Compound & Case & Method & Remark & ¹H a$_{iso}$ [MHz] & ¹H hyperfine coupling tensor principal component (smallest in magnitude) [MHz] & ¹H A-tensor principal value (middle by absolute value) [MHz] & Principal ¹H hyperfine coupling constant of greatest magnitude [MHz] \\
\hline
amorphous InGaZnO$_4$ (a-InGaZnO$_4$) & H atom (neighbours Zn at 1.63 Å (which has 3 O), Zn at 1.74 Å (3 O); nearest O at 2.91 and 2.92 Å; H at 2.21 Å) at an O vacancy holding two H (charge +1; as two H on metals; the missing O was bonded to 1 Ga and 3 Zn; nearest metals Zn at 1.8 Å, Zn at 1.9 Å, Zn at 2.6 Å, Ga at 3.1 Å and In at 3.4 Å) & HSE06 on r2SCAN geometries & a learned potential made the glass; the structure isn't a minimum in HSE06; this form is never the stable one in HSE06 & 107 & 103 & 105 & 113 \\